Simulation summary

La<sub>3</sub>ScN<sub>4</sub> (Cmmm, No. 65) by DFT-r2SCAN => mass per unit volume 6.38 g/cc, energy above the convex hull of competing phases 172 meV per atom, cohesive energy 5.88 eV/atom, Fermi-level density of states 0.02 per eV per atom
Pb<sub>2</sub>DyTaO<sub>6</sub> (Imm2, No. 44) by DFT-r2SCAN => mass per unit volume 8.99 g/cc, energy above the convex hull of competing phases 198 meV per atom
KSbCl6 (C2/c) by r²SCAN+rVV10 => mass per unit volume 2.92 g/cc, energy above the convex hull of competing phases -82 meV per atom, cohesive energy 2.79 eV/atom
Mg<sub>2</sub>Sb (P-3m1, No. 164) by r²SCAN+rVV10 => mass per unit volume 3.18 g/cc, energy above the convex hull of competing phases 125 meV per atom, cohesive energy 2.43 eV/atom
Ca2BeN2 (I4/mmm) by DFT-r2SCAN => mass per unit volume 2.69 g/cc, energy above the convex hull of competing phases -31 meV per atom, cohesive energy 4.65 eV/atom
MoReTe<sub>2</sub> (Pm, No. 6) by r²SCAN+rVV10 => mass per unit volume 8.33 g/cc, energy above the convex hull of competing phases 70 meV per atom, cohesive energy 4.91 eV/atom, Fermi-level density of states 0.29 per eV per atom
RbY(TeO<sub>3</sub>)<sub>2</sub> (Pnma, No. 62) by DFT-r2SCAN => mass per unit volume 4.80 g/cc, energy above the convex hull of competing phases -34 meV per atom, cohesive energy 4.68 eV/atom
BaSi2 (I41/amd) by r²SCAN+rVV10 => mass per unit volume 4.21 g/cc, cohesive energy 4.37 eV/atom, Fermi-level density of states 0.324 per eV per atom [experiment: BaSi2 (orthorhombic BaSi2 type, Pnma): density = 3.68 g/cm³]